Formula  Space group  System  Functional  Remark  Magnetic moment per atom [μB per atom]
Co2 Fe2 Ga1 Ir2 Si1  P-4m2  -  MS-B86bl  -  1.2
Co5Pb  Cmmm  -  BEEF-vdW  -  1.2
Al1 Ce2 Rh3  R-3m  in the La<sub>2</sub>Rh<sub>3</sub>Al lattice  PBEsol+SOC  -  0.1
Se2 V1  P-3m1  AFM stacking of FM (0001) layers  HSE06+D3(BJ)  doubtful  0.0
Ag1 Gd1 O1 Se1  P4/nmm  in the LaAgOSe lattice  GGA-PBEsol  -  1.8
Al3 Ti1 Zr4  Fmmm  -  GGA-PBEsol  -  0.0
CoCu  P-3m1  at 10 GPa  r²SCAN  -  0.9
Cu1 Nd2 O4  I4/mmm  in the Dy<sub>2</sub>CuO<sub>4</sub> lattice  r²SCAN  -  0.8
Fe3 Ni1 O6  Cmmm  uniaxial strain ε = -4.5% along [001]  PBEsol+SOC  -  0.4
La3FeAl2O9  Cmmm  -0.8% uniaxial strain along [010]  AM05  -  0.3
Co5 Ta1  P-62m  in the TaCu<sub>5</sub> lattice  r²SCAN  -  1.2
Co1 Rh2 W1  Ama2  -  HSE06  -  0.4
Cu1 F2  P4<sub>2</sub>/mnm  -  LDA  not the ground state  0.0
Mg2CoCu3O6  Pm  spins up-up-down  r²SCAN  -  0.1
Fe1 O6 Pb2 Ta1  Pmm2  uniaxial strain ε = +2% along [001]  LAK  not the ground state  0.5
Cs2CrClBr5  I4mm  spins ferromagnetic  HSEsol  -  0.2
Co3 Ti1  I4/mmm  -  LDA  -  0.0
Ca2 Co1 Cu1 N2  Pmmm  -  GGA-PBEsol  -  0.0
F8 In1 Li2 Ni1  Cmmm  external pressure of 3 GPa  TASK  -  0.2
Li2 Mn1 Se4 Zr1  P2/m  AFM stacking of FM (100) layers  HSE06  -  0.0
WTiCrC3  P3m1  -  GGA-PBEsol  -  0.1
Ir1 La1 O6 Sb1  P312  -  PBEsol+SOC  -  0.0
Ca1 Mn1 O2  P4/mmm  in the CaFeO<sub>2</sub> lattice  r²SCAN  -  0.9
TiNb2Mn3  P4/mmm  +3.6% uniaxial strain along [001]  MS1  -  0.0
gadolinium gallium garnet (Gd<sub>3</sub>Ga<sub>5</sub>O<sub>12</sub>)  -  -  r²SCAN  -  1.1
CrPt4  I4/m  -  r²SCAN  not the ground state  0.5
K4NiO4  C2/m  spins alternating (001) planes  HSE06  -  0.0
La1 Mn1 N1 P1  P4/nmm  AFM stacking of FM (110) layers  HSE06  -  0.0
Cl2 Co1  P-3m1  -  rev-vdW-DF2  -  1.0
B2 Fe1 W2  P4/mbm  under uniaxial strain of +1.5% in the [001] direction, other dimensions fixed  LDA  -  0.3
Fe1 Rh1 Zr2  Cmmm  -  BEEF-vdW  -  0.2
Hg1 Mn1 Ni6  P-6m2  in the MnNi<sub>6</sub>Zn lattice  GGA-PBEsol  -  0.7